Relaxed structures from a DFT study of interstitial Be at the As core of the 30° Shockley partial in BAs (F-43m)

They can include metastable forms and reference structures, such as a clean host or a free molecule. Learned potentials proposed many of the starting structures, and made any amorphous part.

The defect in the dipole's cell (As288B288Be, charge -2), relaxed in r2SCAN:
577
Lattice="18.0959 -16.6167 0.8433 17.1672 16.6167 -0.6945 0 0 13.5337" pbc="T T T"
As 10.555 7.939 -0.274
B 12.528 8.629 -0.174
B 24.267 8.674 -0.201
B 14.6 3.11 -0.077
B 20.453 3.115 -0.052
As 14.539 5.178 -0.125
As 20.406 5.186 -0.095
B 16.491 5.868 -0.099
B 22.343 5.89 -0.136
As 16.468 7.938 -0.107
As 22.326 7.956 -0.14
B 18.421 8.628 -0.098
As 12.543 10.713 -0.15
As 18.424 10.698 -0.071
B 14.517 11.393 -0.084
B 20.373 11.39 -0.084
As 18.521 2.415 -0.03
As 14.561 13.469 -0.014
As 20.385 13.461 -0.031
B 16.532 14.163 0.014
B 11.022 -2.465 0.187
B 22.661 -2.409 0.217
As 24.712 -5.863 0.374
B 9.071 -5.235 0.413
As 9.11 -3.185 0.367
As 26.686 -3.022 0.419
As 7.102 -5.888 0.521
B 26.683 -5.137 0.467
B 5.15 -2.471 0.636
B 28.703 -2.378 0.775
As 5.223 -0.379 0.791
B 3.328 0.341 0.833
As 34.751 -0.358 0.978
B 32.84 0.35 1.022
As 3.529 2.425 1.01
B 5.529 3.109 1.083
B 8.619 -0.487 1.212
As 28.847 -0.297 1.158
As 5.59 5.181 1.155
B 29.111 3.187 1.297
As 29.139 5.237 1.324
B 7.582 5.833 1.309
As 9.666 2.291 1.445
B 25.255 5.927 1.446
B 9.565 8.649 1.383
As 27.179 2.526 1.487
B 11.611 3.072 1.534
As 11.569 5.151 1.478
As 23.326 5.203 1.541
B 13.531 5.858 1.546
As 13.516 7.936 1.534
As 25.244 7.978 1.455
B 10.051 0.212 1.613
As 15.589 2.408 1.645
As 21.441 2.424 1.64
B 17.529 3.104 1.649
B 23.364 3.135 1.581
As 17.476 5.174 1.604
B 19.42 5.867 1.597
As 19.396 7.933 1.589
B 15.48 8.625 1.581
B 21.338 8.628 1.564
As 15.489 10.7 1.61
As 21.336 10.688 1.59
B 17.449 11.39 1.632
As 25.399 -0.294 1.75
B 15.71 0.337 1.75
B 21.542 0.351 1.721
As 17.481 13.465 1.697
B 19.433 14.16 1.695
B 17.739 -13.477 1.849
As 13.79 -0.363 1.764
As 19.613 -0.349 1.75
As 15.782 -14.176 1.857
As 17.795 -11.406 1.908
B 19.758 -10.716 1.925
As 19.78 -8.642 1.947
B 15.871 -7.946 1.942
As 15.859 -5.879 1.925
B 17.806 -5.187 1.914
As 11.933 -3.141 1.925
As 17.766 -3.116 1.861
B 13.861 -2.437 1.866
B 19.708 -2.422 1.861
B 13.915 -10.698 1.958
As 13.924 -8.636 1.973
B 21.746 -7.954 1.988
As 21.741 -5.876 1.968
B 11.962 -5.207 1.98
B 23.704 -5.179 2.03
As 23.671 -3.097 1.96
B 25.621 -2.36 2.018
As 25.696 -8.679 2.133
B 10.031 -7.964 2.077
As 10.024 -5.912 2.088
Be 8.064 -2.419 2.12
As 27.676 -5.865 2.203
B 6.097 -5.221 2.239
B 27.165 0.573 2.173
As 6.077 -3.166 2.297
B 29.66 -5.2 2.374
As 29.7 -3.118 2.451
B 31.7 -2.445 2.53
As 2.345 -0.36 2.522
B 0.434 0.344 2.556
B 5.966 0.345 2.572
As 31.891 -0.358 2.701
B 30.018 0.348 2.779
As 6.451 2.377 2.797
As 7.755 -0.387 2.908
As 30.075 2.453 2.93
As 8.571 5.079 3.035
B 28.171 5.928 3.037
B 8.56 2.934 3.057
B 26.208 3.293 3.139
As 26.209 5.299 3.133
B 10.548 5.824 3.135
As 10.548 7.929 3.108
B 22.346 5.881 3.246
As 22.324 7.944 3.239
B 12.523 8.624 3.211
B 24.268 8.642 3.178
As 12.537 10.712 3.237
As 12.624 2.382 3.277
As 24.328 2.462 3.276
B 14.576 3.092 3.311
B 20.457 3.11 3.33
As 14.526 5.166 3.259
As 20.408 5.18 3.287
B 16.482 5.859 3.285
As 16.462 7.931 3.277
B 18.415 8.622 3.285
As 18.417 10.692 3.314
B 14.512 11.392 3.305
B 20.363 11.383 3.3
B 12.761 0.31 3.438
B 18.629 0.341 3.435
B 24.364 0.37 3.387
As 18.524 2.413 3.353
As 14.551 13.469 3.379
As 20.367 13.453 3.373
B 16.521 14.162 3.409
As 18.685 -14.181 3.531
B 16.779 -2.426 3.54
As 10.836 -0.418 3.476
As 16.701 -0.354 3.451
As 22.483 -0.337 3.452
B 14.842 -13.466 3.577
B 20.661 -13.483 3.556
As 14.879 -11.398 3.63
As 20.727 -11.41 3.618
B 16.83 -10.709 3.61
As 16.845 -8.639 3.63
B 18.8 -7.95 3.634
As 18.791 -5.878 3.617
B 14.881 -5.192 3.617
B 20.745 -5.189 3.639
As 14.844 -3.123 3.564
As 20.703 -3.116 3.58
B 10.952 -2.482 3.642
B 22.647 -2.409 3.604
B 22.706 -10.729 3.679
As 11.008 -8.644 3.745
As 22.732 -8.647 3.697
B 12.951 -7.949 3.677
As 12.941 -5.888 3.663
B 24.708 -7.964 3.789
As 24.715 -5.865 3.756
B 9.054 -5.255 3.817
B 26.688 -5.145 3.847
As 9.043 -3.215 3.829
As 26.701 -3.037 3.795
As 7.095 -5.917 3.89
B 5.12 -2.47 4.023
B 27.226 0.567 3.997
B 28.731 -2.395 4.136
As 5.089 -0.376 4.219
B 3.236 0.353 4.279
As 34.724 -0.359 4.397
As 28.979 -0.32 4.418
B 32.808 0.347 4.439
As 3.507 2.43 4.411
B 5.515 3.121 4.478
As 5.581 5.187 4.545
B 29.131 3.195 4.648
As 27.211 2.517 4.717
As 29.145 5.24 4.698
B 7.581 5.823 4.684
B 9.563 8.647 4.766
As 9.622 2.321 4.857
B 11.595 3.062 4.924
As 11.557 5.144 4.864
As 23.323 5.201 4.933
B 13.525 5.85 4.93
B 25.252 5.923 4.858
As 13.513 7.93 4.917
As 25.243 7.97 4.858
B 21.342 8.624 4.944
As 25.526 -0.28 5.009
As 15.585 2.406 5.025
As 21.437 2.423 5.032
B 17.527 3.102 5.03
B 23.358 3.134 4.972
As 17.475 5.172 4.985
B 19.42 5.865 4.978
As 19.397 7.933 4.971
B 15.478 8.62 4.964
As 15.487 10.694 4.994
As 21.337 10.685 4.969
B 17.447 11.385 5.017
As 13.779 -0.369 5.137
B 15.701 0.335 5.121
B 21.523 0.349 5.13
As 17.474 13.458 5.087
B 19.418 14.158 5.087
B 17.733 -13.478 5.242
As 17.764 -3.118 5.247
B 19.705 -2.423 5.248
As 19.602 -0.35 5.153
B 9.837 0.278 5.199
As 15.774 -14.177 5.251
As 17.792 -11.406 5.295
B 13.919 -10.696 5.338
B 19.756 -10.714 5.312
As 19.78 -8.64 5.331
B 15.872 -7.946 5.326
As 15.86 -5.88 5.31
B 17.806 -5.188 5.3
As 11.944 -3.15 5.312
As 23.685 -3.086 5.337
B 13.867 -2.441 5.254
As 13.926 -8.636 5.357
B 21.747 -7.952 5.373
As 21.745 -5.872 5.351
B 11.961 -5.217 5.365
B 23.711 -5.173 5.41
B 25.647 -2.347 5.381
As 25.696 -8.684 5.511
B 10.036 -7.989 5.463
As 10.031 -5.95 5.461
As 27.672 -5.864 5.589
B 6.111 -5.248 5.609
B 8.058 -2.586 5.551
As 6.107 -3.197 5.654
B 29.653 -5.195 5.764
As 29.685 -3.108 5.847
As 8.021 -0.562 5.787
B 31.679 -2.438 5.924
As 2.31 -0.363 5.932
B 6.186 0.327 5.865
B 0.423 0.348 5.963
As 31.79 -0.345 6.12
B 29.845 0.382 6.202
As 6.511 2.387 6.164
As 30.025 2.464 6.321
As 8.572 5.116 6.428
B 28.179 5.908 6.423
B 8.568 3.008 6.457
B 26.269 3.122 6.511
As 26.244 5.206 6.511
B 10.551 5.836 6.52
As 10.551 7.935 6.491
As 14.53 5.17 6.642
B 22.34 5.882 6.63
As 22.322 7.944 6.623
B 12.525 8.625 6.592
B 24.261 8.648 6.56
As 12.54 10.71 6.618
B 24.517 0.382 6.735
As 12.634 2.39 6.661
As 18.518 2.413 6.736
As 24.351 2.444 6.651
B 14.583 3.098 6.693
B 20.451 3.112 6.714
As 20.403 5.181 6.671
B 16.485 5.862 6.668
As 16.465 7.934 6.66
B 18.42 8.624 6.669
As 18.423 10.695 6.697
B 14.514 11.391 6.685
B 20.375 11.385 6.681
As 20.395 13.457 6.741
As 16.681 -0.355 6.834
As 22.569 -0.338 6.811
B 12.811 0.321 6.816
B 18.607 0.34 6.82
As 14.555 13.467 6.76
B 16.522 14.162 6.793
As 18.685 -14.179 6.923
B 20.658 -13.475 6.95
As 14.843 -3.125 6.95
B 16.776 -2.428 6.925
As 10.912 -0.396 6.881
B 14.818 -13.474 6.967
As 14.87 -11.402 7.015
As 20.726 -11.405 7.007
B 16.825 -10.713 6.996
As 16.845 -8.641 7.014
B 18.801 -7.951 7.018
As 12.937 -5.894 7.048
As 18.794 -5.878 7
B 14.878 -5.195 7.002
B 20.75 -5.186 7.022
As 20.713 -3.112 6.96
B 10.952 -2.478 7.002
B 22.663 -2.41 6.983
B 22.705 -10.725 7.068
As 11.006 -8.657 7.135
As 22.731 -8.645 7.084
B 12.949 -7.957 7.062
As 24.713 -5.864 7.139
B 24.709 -7.965 7.171
B 9.059 -5.297 7.171
B 26.682 -5.138 7.233
As 9.051 -3.272 7.17
As 26.685 -3.023 7.185
As 7.093 -5.924 7.271
B 5.174 -2.474 7.39
B 28.701 -2.378 7.542
As 5.22 -0.373 7.543
B 3.322 0.346 7.618
As 34.727 -0.359 7.772
B 32.824 0.35 7.807
As 3.535 2.429 7.785
As 28.845 -0.296 7.926
B 5.548 3.102 7.859
As 5.592 5.181 7.926
B 29.111 3.185 8.067
As 29.139 5.233 8.095
B 7.583 5.841 8.076
B 9.566 8.651 8.149
As 9.652 2.347 8.242
As 11.567 5.159 8.247
B 25.255 5.922 8.213
As 25.243 7.971 8.222
As 27.178 2.526 8.256
B 11.613 3.08 8.309
B 23.365 3.134 8.347
As 23.326 5.201 8.308
B 13.532 5.859 8.314
As 13.517 7.938 8.301
B 15.482 8.626 8.348
B 21.346 8.628 8.329
As 15.587 2.409 8.41
As 21.443 2.424 8.405
B 17.53 3.104 8.414
As 17.477 5.174 8.37
B 19.422 5.868 8.363
As 19.4 7.936 8.356
As 15.492 10.702 8.377
As 21.345 10.691 8.352
B 17.455 11.392 8.4
As 8.081 -0.565 8.479
As 13.773 -0.364 8.536
As 19.62 -0.35 8.511
As 25.398 -0.295 8.517
B 9.911 0.296 8.54
B 15.7 0.337 8.513
B 21.546 0.35 8.484
As 17.491 13.466 8.466
B 19.452 14.16 8.463
As 15.777 -14.175 8.632
B 17.734 -13.475 8.626
As 17.773 -3.118 8.625
B 13.857 -2.437 8.632
B 19.713 -2.423 8.625
As 17.792 -11.404 8.68
B 13.915 -10.701 8.726
B 19.756 -10.713 8.698
As 13.926 -8.641 8.74
As 19.78 -8.64 8.717
B 15.872 -7.949 8.709
As 15.863 -5.882 8.691
As 21.742 -5.875 8.737
B 11.958 -5.212 8.747
B 17.809 -5.189 8.68
As 11.927 -3.146 8.694
As 23.672 -3.098 8.726
B 10.03 -7.974 8.847
B 21.745 -7.952 8.758
B 23.704 -5.179 8.796
B 8.078 -2.561 8.849
B 25.62 -2.36 8.785
As 25.695 -8.675 8.898
As 10.022 -5.925 8.854
B 27.162 0.573 8.943
As 27.675 -5.864 8.97
B 6.123 -5.244 8.992
As 6.134 -3.192 9.033
B 29.659 -5.2 9.141
As 29.696 -3.118 9.219
B 6.349 0.305 9.212
B 31.694 -2.445 9.3
As 2.378 -0.362 9.298
B 0.453 0.345 9.335
As 31.879 -0.359 9.477
As 6.557 2.374 9.544
B 30.011 0.348 9.553
As 30.072 2.452 9.7
B 8.589 3.017 9.845
As 8.582 5.125 9.812
B 28.17 5.929 9.806
B 26.207 3.294 9.908
As 26.208 5.3 9.903
B 10.558 5.845 9.905
As 10.554 7.942 9.876
B 24.272 8.643 9.945
As 12.635 2.396 10.047
As 24.328 2.463 10.044
As 14.532 5.173 10.026
B 22.349 5.884 10.012
As 16.468 7.937 10.043
As 22.328 7.948 10.008
B 12.527 8.632 9.978
As 12.54 10.717 10.004
As 18.53 2.415 10.116
B 14.587 3.1 10.077
B 20.461 3.113 10.095
As 20.411 5.183 10.054
B 16.488 5.865 10.052
B 18.424 8.629 10.052
As 18.43 10.7 10.079
B 14.515 11.396 10.071
B 20.385 11.392 10.065
As 14.554 13.472 10.144
As 20.419 13.464 10.124
As 16.721 -0.353 10.201
As 22.483 -0.337 10.218
B 12.774 0.326 10.208
B 18.643 0.343 10.191
B 24.363 0.37 10.154
B 16.525 14.164 10.172
As 18.694 -14.18 10.302
B 14.838 -13.465 10.348
B 20.674 -13.484 10.329
As 14.857 -3.126 10.32
As 20.705 -3.115 10.347
B 16.788 -2.426 10.298
As 10.84 -0.39 10.269
As 14.878 -11.397 10.399
As 20.732 -11.411 10.389
B 16.828 -10.708 10.38
B 22.711 -10.732 10.449
As 16.846 -8.638 10.398
B 12.953 -7.953 10.441
B 18.8 -7.948 10.402
As 12.944 -5.895 10.425
As 18.792 -5.878 10.385
B 14.884 -5.194 10.379
B 20.745 -5.187 10.407
B 10.947 -2.459 10.384
B 22.649 -2.409 10.371
As 11.008 -8.642 10.516
As 22.734 -8.648 10.466
As 24.714 -5.863 10.523
As 9.021 -3.154 10.546
B 24.709 -7.961 10.557
B 9.04 -5.222 10.561
B 26.688 -5.144 10.614
As 26.699 -3.037 10.563
As 7.098 -5.915 10.661
B 5.212 -2.472 10.78
B 27.221 0.568 10.767
B 28.727 -2.395 10.904
As 5.355 -0.387 10.917
B 3.416 0.334 10.98
As 34.732 -0.358 11.161
As 28.972 -0.32 11.188
B 32.812 0.348 11.205
As 3.558 2.421 11.162
B 5.565 3.093 11.237
As 5.601 5.176 11.305
B 29.128 3.196 11.416
As 27.209 2.519 11.486
As 29.144 5.242 11.466
B 7.588 5.842 11.46
B 9.566 8.653 11.535
As 9.646 2.348 11.629
As 11.568 5.16 11.633
B 25.253 5.931 11.627
As 25.244 7.983 11.63
B 11.614 3.082 11.693
B 23.359 3.138 11.739
As 23.324 5.206 11.701
B 13.534 5.861 11.698
B 19.426 5.872 11.745
As 13.519 7.938 11.684
As 19.403 7.94 11.739
B 15.484 8.626 11.73
B 21.349 8.634 11.713
As 21.348 10.697 11.74
As 25.523 -0.279 11.777
As 15.601 2.413 11.788
As 21.438 2.425 11.799
B 17.537 3.109 11.794
As 17.481 5.179 11.752
As 15.494 10.7 11.758
B 17.456 11.391 11.78
As 17.491 13.464 11.84
B 19.444 14.16 11.834
As 13.844 -0.361 11.871
As 19.605 -0.349 11.918
B 9.871 0.297 11.95
B 15.746 0.341 11.864
B 21.524 0.351 11.896
As 15.776 -14.176 12.017
B 17.736 -13.477 12.008
As 17.766 -3.116 12.012
B 13.884 -2.436 11.995
B 19.706 -2.422 12.014
As 17.793 -11.405 12.061
B 13.918 -10.694 12.106
B 19.758 -10.714 12.079
As 13.925 -8.634 12.124
As 19.781 -8.64 12.098
B 21.748 -7.951 12.14
B 15.872 -7.945 12.093
As 15.86 -5.879 12.076
As 21.745 -5.871 12.118
B 11.969 -5.214 12.118
B 17.806 -5.187 12.065
As 11.965 -3.152 12.05
As 23.684 -3.085 12.105
B 25.645 -2.347 12.149
B 10.03 -7.962 12.223
As 10.025 -5.909 12.226
B 23.711 -5.172 12.178
As 25.697 -8.674 12.282
B 8.079 -2.529 12.29
As 27.673 -5.861 12.357
B 6.126 -5.233 12.383
As 6.138 -3.181 12.444
B 29.654 -5.193 12.53
As 29.687 -3.107 12.613
As 2.393 -0.363 12.649
B 31.681 -2.437 12.689
As 8.126 -0.527 12.74
B 0.478 0.346 12.692
B 6.28 0.323 12.674
As 31.792 -0.344 12.882
As 6.538 2.384 12.947
B 29.845 0.382 12.968
As 30.025 2.465 13.087
B 8.586 3.016 13.233
As 8.58 5.121 13.197
B 28.176 5.918 13.186
B 26.268 3.125 13.279
As 26.243 5.21 13.278
B 10.556 5.842 13.289
As 12.662 2.4 13.422
As 24.35 2.445 13.419
B 12.925 0.34 13.53
B 24.515 0.383 13.503
As 11.08 -0.387 13.554
As 16.69 -0.353 13.599
As 22.566 -0.337 13.58
B 18.613 0.342 13.587
As 18.701 -14.181 13.676
B 14.818 -13.472 13.732
B 20.675 -13.485 13.701
As 14.842 -3.123 13.711
As 20.71 -3.11 13.728
B 16.776 -2.426 13.689
As 14.87 -11.4 13.781
As 20.734 -11.412 13.766
B 16.825 -10.711 13.762
B 22.712 -10.732 13.827
As 16.844 -8.639 13.78
As 22.735 -8.648 13.846
B 12.949 -7.951 13.827
B 18.8 -7.949 13.784
As 12.937 -5.889 13.812
As 18.793 -5.876 13.767
B 14.878 -5.192 13.765
B 20.748 -5.185 13.789
As 11.002 -8.642 13.896
B 24.709 -7.963 13.941
